orthorhombic ordered YSi1.5Ge1.5 in Amm2, superlattice with 1/1 periodicity; HISS; near-Fermi-level density of states (DOS, window half-width ≈ 0.4 eV) 0.259 states/eV per atom